First-principles data

r²SCAN+rVV10 run on HF adsorbate on a bare (001)-oriented slab of β-Mo2N-structured tetragonal W2N, intact molecule, surface coverage 0.68 nm^-2 (remark: the surface is metastable, as it has a lower form; at best metastable, as a reacted form is lower in r2SCAN+rVV10) finished: net Bader charge on the adsorbate = -0.12 e, work function change on adsorption = 0.04 eV
r²SCAN run on layered hexagonal Ga0.75Sc0.25N doped with 4.17 cat% In, held flat, stress-free, Ga34Sc12In2N48 SQS supercell, one configuration (remark: the same calculation in HSE06 missed its lab check) finished: calculated band gap (counting any defect levels) = 1.92 eV
r²SCAN+rVV10 run on MeOH adsorbed on Si(100)-(2×1), with one OH and one H on each dimer, and every OH on the same side of the row, coverage 0.85 per nm², intact finished: deformation energy of the surface = 0.08 eV, deformation energy of the adsorbate = 0.01 eV, interaction energy of the deformed adsorbate and surface = -0.85 eV, nonlocal dispersion term of the adsorption energy = -0.15 eV, zero-point energy change on adsorption = 0.07 eV, highest harmonic wavenumber of the adsorbate = 3517 cm-1
r²SCAN on r²SCAN+rVV10 geometries run on amorphous SiO2 of low density, one triplet O2 molecule, at one cell's lowest site, centred 3.13 Å from the nearest atom of the undisturbed glass, closest contact O to O 3.13 Å (remark: not checked against measurements; the glass is a bond-switching model; the search can miss sites where the gas takes an electron or reacts) finished: solution energy (from the free gas, negative if bound) = -0.09 eV
TASK run on C interstitial near the SiO2/4H-SiC(11-20) interface, defect bonded to 2 O and 1 Si at q = +2 and to 1 O and 2 Si at q = -2, located in amorphous SiO2 4.7 Å from interface 1 (remark: one site in one model; shallow levels aren't counted; includes a wider rearrangement of the stack) finished: stable charge with the Fermi level at the VBM of 4H-SiC = 2 e, stable charge with the Fermi level at the CBM of 4H-SiC = 0.00 e
r²SCAN run on amorphous-phase InGaZnO4, In atom (bonded to 4 O and 1 H; to 5 O without the defect; 1.91 Å from the defect) at an O vacancy holding one H (charge +1; as H on metal; the missing O was bonded to 1 In, 2 Ga and 1 Zn; nearest metals Zn at 2.0 Å, Ga at 2.2 Å, In at 2.3 Å, Zn at 3.3 Å and Ga at 3.4 Å) (remark: not checked against measurements; a learned potential made the glass; includes a lasting rearrangement of the glass; without the cell's charged background, about 0.2 eV higher per unit of positive charge; with the core hole its sign may differ) finished: initial-state In 1s binding-energy shift (relative to its element's mean in the defect-free film) = 0.04 eV, initial-state In 1s binding-energy shift (relative to the same atom without the defect) = 0.03 eV
ωB97M-V/SMD//B3LYP-D4 with no outer waters run on C6H14NO3⁻ in aqueous solution, singlet, protonated at alcohol O ×2; ligand, in any protonation state: triethanolamine finished: intrinsic atomic orbital charge on the most negative donor atom = -0.83 e, intrinsic atomic orbital charge on the most positive H = 0.353 e
rev-vdW-DF2//r²SCAN+rVV10 run on H-covered InN(0001)-2×2 with N adatoms, reaction H* + H* → H2(g) (recombinative desorption) at an adatom and the nearest rest atom (N-H and In-H), 1.30 nm² cell (remark: not checked against measurements) finished: reaction energy (to the adsorbed products, before desorption) = 2.24 eV
GGA-PBEsol run on β-Si3N4(0001) covered with NH2 (6.0 nm⁻²) and NH (6.0 nm⁻²), band of the antisymmetric C-H stretch of CH3 bonded to Si (4 modes per cell) at the reacting site after the step N-H* + SiMe2(NMe2)2 → N-SiMe2(NMe2)* + HNMe2, lateral cell size 1.5 nm² (remark: such values missed their lab check in r2SCAN+rVV10; the product may have lower forms) finished: harmonic wavenumber (intensity-weighted mean) = 3029 cm-1
LAK on r²SCAN geometries run on Ga-Zn-O in the amorphous phase (Ga:Zn at. ratio 1:2), O atom (neighbours Ga at 1.90 Å (which has 3 O), Zn at 1.97 Å (4 O), Zn at 2.02 Å (4 O), Zn at 2.05 Å (4 O); 2.77 Å from the defect) at an O vacancy (charge +1; the missing O was bonded to 1 Ga and 3 Zn; nearest metals Ga at 1.7 Å, Zn at 1.8 Å, Zn at 2.6 Å, Zn at 2.6 Å and Zn at 3.5 Å) (remark: not checked against measurements; a learned potential made the glass; this form is never the stable one in HSE06) finished: isotropic ¹⁷O hyperfine coupling = -64.1 MHz, principal ¹⁷O hyperfine value (smallest in size) = -52.3 MHz, principal ¹⁷O hyperfine value (middle in size) = -52.5 MHz, principal ¹⁷O hyperfine value (largest in size) = -87.5 MHz
DD-RSH-CAM run on ZnTe in F-43m, As(Zn) finished: distance from the As atom to its nearest neighbour, Zn (charge -3) = 2.40 Å, displacement of the As atom from the lattice site (charge -3) = 1.62 Å
HISS run on monoclinic HfO2 in P21/c, Li on Hf's site, net spin 1 μB at charge 0 and 0 μB at charge -1 finished: mass-weighted displacement ΔQ between the charge states (0/-1) = 3.63 amu^½ Å, largest displacement of an atom between the charge states (0/-1) = 0.28 Å
r²SCAN run on GeSi3 in P-4m2, Fe on Si's site, an ordered alloy, on the 2g site with 2 Si + 2 Ge neighbours at a mean 2.38 Å (remark: this charge state isn't settled; may be far off, from a poor partition) finished: Bader charge of the Fe atom (defect charge -1) = 0.36 e
RPBE run on face-centered cubic Rh, Be(Rh) (remark: the same calculation in PBEsol missed its lab check) finished: relaxation volume = -4.0 Å³, slope of the formation energy with tensile biaxial strain in the (111) plane = 89 meV/%, slope of the formation energy with tensile strain under uniaxial stress along [100] = 24 meV/%
HISS run on H at an interstitial site in amorphous Ga-Zn oxide (Ga:Zn = 5:1 at. ratio), sample #3, 174 atoms (remark: a learned potential made the glass; the activation energy is too high, to judge by measurements) finished: long-range migration barrier from the deepest site (charge +1) = 1.57 eV
LAK on r²SCAN geometries run on bulk GaN (P63mc) in which oxygen occupies 6.25% of the nitrogen positions (impurity density 2.7×10²¹ cm⁻³), periodically repeated neutral dopants, lattice constants fixed at the undoped r2SCAN values, no SOC (remark: not checked against measurements) finished: shift on doping of the lowest level into which the conduction band edge splits = -0.443 eV, spectral weight of the lowest level into which the conduction band edge splits = 90 %, shift on doping of the second-lowest level into which the conduction band edge splits = 1.428 eV, spectral weight of the second-lowest level into which the conduction band edge splits = 9 %
DD-PBE0 run on interstitial O2 molecule in 3:2:1 amorphous In-Ga-Zn oxide (ratio In:Ga:Zn), at a void-edge site hosting molecular O2 (S = 1) at q = 0, neither O coordinated to a metal, EF = EC, O2 gas reference (remark: a learned potential made the glass; not checked against measurements, and a related check on crystals missed; without dispersion; one site in one model) finished: formation energy (charge 0) = 0.44 eV, formation energy (charge -1) = 0.30 eV
r²SCAN on r²SCAN+rVV10 geometries run on bare (010) β-Ga2O3, C atom (in C5H7O2; bonded to 3 H and C; one of 2 alike) of reacted acetylacetone (enol) (split into C5H7O2 (on Ga) and H (on O)), at a coverage of 0.73/nm² (remark: the surface is metastable, as it has a lower form; other products may be lower) finished: Bader charge of C (ground state) = -0.07 e, Bader charge of C (with the core hole, counting its charge) = -1.16 e, adsorbate's gain of Bader electrons with the core hole (which overstates the charge transfer) = 0.13, range of the initial-state C 1s shifts over the like atoms (highest less lowest) = 0.31 eV
PBEsol ΔSCF on r²SCAN+rVV10 geometries run on (111)-oriented TiN with O on every N site of the next growth layer and H attached to one of every three such O atoms, O atom (bonded to H, and to Ti of the surface) of intact adsorbed OH, at a coverage of 1.08/nm² (remark: its lab check passed, but had no case like this; an idealized termination; at best metastable, as a reacted form is lower; a bond of the surface opens) finished: core-level O 1s binding energy (from the Fermi level, calibrated to one measured line) = 532.33 eV
rev-vdW-DF2 run on surface reaction N(CH3)2(a) → CH3NCH2(a) + H(a) on the Si termination of hexagonal MoSi2(10-11) (remark: not checked against measurements) finished: reaction energy (each species adsorbed separately) = -0.11 eV
CCSD(T)//ωB97X-D3(BJ) run on the gas-phase ligand exchange SiF4 + SiH3N(CH3)2 → SiF3N(CH3)2 + SiH3F (remark: not checked against measurements) finished: reaction enthalpy at 298 K = -10.8 kJ/mol
PBE0-D3(BJ)//ωB97X-D3(BJ) run on WBr5⁺ + Br + 2e⁻ channel in electron ionization of gaseous WBr6 (remark: not checked against measurements) finished: thermochemical threshold energy at 0 K = 9.67 eV
r²SCAN run on Cd at the (10-12)[1-210] symmetric tilt grain boundary of hcp Ti, areal solute density 1/0.81 nm⁻² (remark: this method missed its lab check; the host has moments that may be an artifact) finished: segregation energy from a substitutional site in bulk Ti (negative if bound) (most stable site) = -0.14 eV
r²SCAN+rVV10 run on MeSO3H adsorbed on Co(0001), with a full layer of H in fcc hollows, coverage 1.19 per nm², intact finished: deformation energy of the surface = 0.01 eV, deformation energy of the adsorbate = 0.02 eV, interaction energy of the deformed adsorbate and surface = -0.45 eV, nonlocal dispersion term of the adsorption energy = -0.27 eV